H-free amorphous silicon oxycarbide with 9 at.% C (Si42C10O64 model), one H2 molecule | transition-state theory on rev-vdW-DF2 on r2SCAN+rVV10 geometries (remark: not checked against measurements; the glass is a bond-switching model; uncertain by an order of magnitude or more; a real film may be far more permeable) | log10 P (P in mol m⁻¹ s⁻¹ Pa⁻¹, dilute gas, 25 °C, median of 5 cells) -17.7 | log10 P (P in mol m⁻¹ s⁻¹ Pa⁻¹, dilute gas, 200 °C, median of 5 cells) -16.0 | log10 P (P in mol m⁻¹ s⁻¹ Pa⁻¹, dilute gas, 400 °C, median of 5 cells) -15.1 | log10 P (P in mol m⁻¹ s⁻¹ Pa⁻¹, dilute gas, 900 °C, median of 5 cells) -14.1
non-crystalline Si3N4 with 4.3 surface NH2 and 4.3 surface NH per square nanometer, reaction N-H* + HfCl4 → N-HfCl3* + HCl at a full inhibitor layer of hexafluoroacetylacetone (enol) (bound by Hhfac + NH2* → C5HO2F6* + NH3; 1.7 per nm²), 1.16 nm² slab cell, gas phase at 10 Pa | transition-state theory on rev-vdW-DF2//r2SCAN+rVV10 (remark: not checked against measurements; its edge-sharing tetrahedra may be unusually reactive; one patch of a glass that a learned potential made; the slab has a lower form; with estimated vibrations) | log10 of the net turnover frequency in s⁻¹ at 150 °C, neglecting competing reactions -14.1 | log10 of the net turnover frequency in s⁻¹ at 250 °C, neglecting competing reactions -11.7 | log10 of the net turnover frequency in s⁻¹ at 350 °C, neglecting competing reactions -10.1
B2 ZrRu in Pm-3m | PBEsol + Boltzmann transport with electron-phonon scattering (remark: the same calculation in r2SCAN missed its lab check on Hall coefficients for a constant mean free path) | ordinary RH (295 K, B → 0) 8.91 ×10⁻¹⁰ m³/C | phonon-limited Hall mobility μH at 295 K 140 cm2/V·s
amorphous InGaZnO_x (In/Ga/Zn molar ratio 1/1/2), Zn atom (bonded to 4 O; 3.89 Å from the defect) at interstitial H (charge -1; as H on metal; nearest metals Ga at 1.6 Å, Zn at 2.1 Å, Ga at 2.6 Å, Zn at 2.7 Å and Ga at 3.1 Å) | HSE06 on r2SCAN geometries (remark: such values missed their lab check; a learned potential made the glass; usually not the lowest form at this charge) | ⁶⁷Zn quadrupolar coupling constant C_Q 25.0 MHz
dissociative attachment process e + NiPr → H⁻ + (CH3)2CN in the gas phase, parent molecule: isopropylnitrene | PBE0-D3(BJ)//ωB97X-D3(BJ) (remark: not checked against measurements) | thermochemical threshold at 0 K 0.59 eV
fluorinated alpha-Al2O3(0001), 15.3 F/nm², top Al atom (originally bonded to 3 O and 3 F) carrying 2 H (the surface has 2 F fewer), 1.37 nm² surface cell | r2SCAN+rVV10 | q_Bader(Al) 2.54 e | overall QTAIM (Bader) charge of the ligands -1.57 e | outward shift of the Al atom 0.02 Å | shortest bond length between the Al atom and the surface 1.77 Å | number of surface bonds retained by the Al atom 4
Ag in Fm-3m, Ir_Ag at the unstable stacking fault along the 1/6[11-2] slip path on (111) | DFT (r2SCAN) | Bader charge of Ir at the site nearest the fault plane -0.46 e | distance between iridium and its closest atom, for Ir on the site nearest the fault plane 2.799 Å | QTAIM charge of Ir at a site remote from the fault -0.46 e | distance between Ir and its closest neighboring atom, far from the fault 2.865 Å | relaxation volume Ω_rel in the bulk-like region distant from the fault -4.6 Å^3
transition state in the aqueous cleavage of the W-O bond of WO2(OH)-OWO2OH (a cluster model of WO3) by OH⁻, 2 further explicit waters, etchant at 1 mol/L, hydrolysis; at this point: W-O breaks | B3LYP-D4/C-PCM | distance between the central W and the leaving O 2.901 Å | imag. freq. (abs. value) 52 1/cm
gas-phase ion-pair formation e⁻ + SiMe2(NEt2) → SiMe(NEt2)⁺ + CH3⁻ + e⁻ | ωB97M-V//ωB97X-D3(BJ) (remark: not checked against measurements) | thermochemical threshold at 0 K 9.33 eV
wurtzite GaN with 16.7% Lu on the cation sublattice, (0001) film, +2% biaxial strain, Ga40Lu8N48 SQS cell, homogeneous polarization switching via the h-BN-like structure | DFT (r2SCAN) (remark: not checked against measurements) | switching barrier Eb 362.1 meV per formula unit | E_reversed − E_initial (dopants fixed in place) 0.6 meV per formula unit | spontaneous polarisation along c, taken as half the switched charge 114.2 μC/cm²
I/Al(110) with 4.4 I atoms nm⁻² adsorbed on the originally clean surface, 0.90 nm² surface cell | RPBE//r2SCAN+rVV10 (remark: r2SCAN+rVV10 missed its lab check on level shifts) | WF 4.32 eV | modification-induced work function change, ΔΦ 0.29 eV
MgCl2(10-14), reaction Mg(OH)* + Cl* → Mg vacancy + MgCl(OH)(g) at a top Mg atom (originally bonded to 5 Cl), 1.56 nm² cell | r2SCAN+rVV10 (remark: not checked against measurements) | ΔE_des of the etch product 4.24 eV
gas-phase reaction TiI → Ti + I | PBE0-D3(BJ) (remark: a ground state's spin is unsure) | BDE_298 322.5 kJ mol⁻¹ | entropy change of the reaction at 298 K and 1 bar 91 J/(mol K)
anatase TiO2 in I41/amd, interstitial F | DFT (r2SCAN) (remark: the spin is unsure; a lower state may be missing; the guest may have taken a host atom's site) | number of singly occupied orbitals in the +2 charge state 1 | number of singly occupied orbitals in the +1 charge state 0.0 | on-site magnetic moment of F in the +2 charge state, integrated over the PAW sphere 0.00 Bohr magnetons
gas-phase DEA reaction TaCl3(NH2) + e⁻ → TaCl2(NH2)⁻ + Cl | CCSD(T)//ωB97X-D3(BJ) (remark: not checked against measurements; a ground state's spin is unsure) | thermochemical threshold at 0 K 3.38 eV
vacuum-separated ZrO2 (001) slab containing 6 cation planes and constructed from the non-centrosymmetric orthorhombic structure (space group Pca2_1), in-plane lattice biaxially strained by -1.5%, c is the polar axis, negative face decorated with H⁺ and positive face with OH⁻, each at 1 per 26 Å² | HSE06 on r2SCAN+rVV10 geometries (remark: not checked against measurements; rough, as the bare film leaves this phase) | ΔE_rxn per pair of charges added to the faces (clean-slab reference, H2O consumed, exothermic if negative) -0.723 eV
[OsO4(OH)]⁻ anion in water, trigonal bipyramidal, S = 0 | B3LYP-D4/C-PCM with no outer waters | highest normal-mode frequency (harmonic) 3788 1/cm
F impurity at the Sigma 11 (113) symmetric tilt boundary about [1-10] in fcc Cu, Γ = 1/0.85 atoms/nm² | DFT (r2SCAN) (remark: this method missed its lab check) | impurity segregation energy from substitutional solution in bulk copper, energetically most favourable site (negative if bound) -0.47 eV
Rh(111) with 25% of its top-layer atoms replaced by Zn | DFT-PBEsol (remark: the added element's arrangement is assumed) | εd (surface-layer Rh, EF = 0) -1.71 eV | εd (surface-layer Zn, EF = 0) -6.33 eV
amorphous InGaZnO_x (In/Ga/Zn molar ratio 1/3/2), Ga atom (bonded to 4 O; 3.75 Å from the defect) at interstitial H (charge -1; as a hydroxyl; nearest metals Zn at 2.4 Å, In at 2.7 Å, In at 2.8 Å, Ga at 2.8 Å and Ga at 3.0 Å) | DFT (r2SCAN) (remark: such values missed their lab check; a learned potential made the glass; it may ionize in a larger cell; metals trap two of the electrons, and in HSE06 such forms are almost never as stable as charge +1) | gallium-71 quadrupolar coupling C_Q 20.1 MHz | asymmetry parameter η of the electric field gradient tensor 0.89
monoclinic P21/c Hf0.5Zr0.5O2 doped with 18.8% Ti on the cation sites, zero pressure, one Hf13Zr13Ti6O64 SQS | r2SCAN+rVV10 | effective coordination number of Ti 5.7 | mean interatomic distance from Ti to its bonded neighbors 1.998 Å | effective coordination number of Hf 6.7 | mean interatomic distance from Hf to its bonded neighbors 2.121 Å | effective coordination number of Zr 6.7 | mean interatomic distance from Zr to its bonded neighbors 2.132 Å
rock salt-type Al0.67Sc0.33N:Lu (2.08% of cations), zero pressure, one Al31Sc16LuN48 SQS | r2SCAN+rVV10 (remark: this method missed its lab check) | ΔE vs. wurtzite (B4) 102.5 meV per formula unit
low-density a-InGaZnO4 (ρ = 5.24 g/cm³), In atom (bonded to 5 O at 2.08 to 2.20 Å), undefected host, quenched structure no. 8 | HSE06 on r2SCAN geometries (remark: such values missed their lab check, which had only other elements; a learned potential made the glass) | ¹¹⁵In quadrupolar coupling constant C_Q 163 MHz
HfSi in Pnma, Si on Hf's site paired with one Hf vacancy | PBEsol + transition-state theory with r2SCAN vibrations (remark: the same calculation in r2SCAN missed its lab check on diffusion in compounds; a lower path may exist) | base-10 logarithm of the a-axis defect diffusivity in cm²/s at 300 °C -34.8